DFT results

formula & symmetry & functional & remark & energy of mixing from Al2AsSb and Al2PSb in the Pmm2 structure [meV/atom] \\
\hline
Al$_{6}$AsP$_{2}$Sb$_{3}$ & Pmm2, No. 25 & HSE06 & doubtful: it includes the strain energy of another functional's geometry & 1.998 \\